Calculated properties

According to r2SCAN, N on O's site next to interstitial H in bixbyite In2O3 in Ia-3 (net spin 1 μB at charge +1 and 0 μB at charge 0, in a metastable form at charge 0) (remark: one charge is never the lowest (negative U); such energies were too low in their lab check) has a vertical photoionization energy for electron emission from charge state 0 of 1.54 eV.

At the PBE0-D3(BJ)/SMD//B3LYP-D4 level, F⁻-induced Si–C bond scission in Si(CH3)(OH)2–CH3 (low-k SiCOH cluster model) in aqueous solution (3 extra explicit H2O, [etchant] = 1 M, associative pathway) (remark: this method missed its lab check; the change with temperature is unreliable) shows a log10 of the pseudo-first-order Eyring rate constant per bond in s⁻¹ at 80 °C and 1 mol/L etchant of -13.3.

According to binary-encounter-Bethe (BEB) theory on G0W0 levels//ωB97X-D3(BJ), gaseous GaH2(OEt) (name: ethoxodihydridogallium) (remark: not checked against measurements) has a total ionisation cross section σ_ion for 12 eV electrons of 0.298 Å², a total ionisation cross section σ_ion for 15 eV electrons of 1.39 Å², a total ionisation cross section σ_ion for 20 eV electrons of 3.90 Å², a total ionisation cross section σ_ion for 30 eV electrons of 7.53 Å², a total ionisation cross section σ_ion for 50 eV electrons of 10.7 Å² and a total ionisation cross section σ_ion for 70 eV electrons of 11.5 Å².

According to PBEsol, Zr-site co-substituted SrZrO3 perovskite (1 Al + 1 Nb, 8-f.u. cell) (lowest-energy config. found, stress = 0, SG P-1, pseudocubic a ≤ b ≤ c) (remark: the same calculation in r2SCAN+rVV10 missed its lab check) has a soft TO mode frequency for E ∥ a of 58 1/cm, a soft-mode wavenumber along b of 58 1/cm, a soft-mode frequency along the c axis of 58 1/cm, a fractional soft-mode contribution to ε_ion along a of 0.26, a relative weight of the soft mode in the phonon part of the permittivity (E ∥ b) of 0.45 and a proportion of the ionic dielectric response along c arising from the soft phonon of 0.31.